crystal  space group  method  result
monoclinic Ca₂HfZrP₄  P2/m, monoclinic  PBEsol  electronic density of states near the Fermi level (within about 0.2 eV) 0.149 states/eV per atom; G_VRH 57.25 GPa; Young's modulus E in the Hill approximation 141.0 GPa; Poisson's ratio (Hill) 0.232; longitudinal wave velocity of the polycrystalline aggregate 5.819 km s⁻¹; transverse wave speed c_T in a polycrystalline solid 3.438 km s⁻¹
hexagonal LaIrZn  P-6m2, hexagonal  r2SCAN+SOC  electronic density of states near the Fermi level (within about 0.2 eV) 0.474 states/eV per atom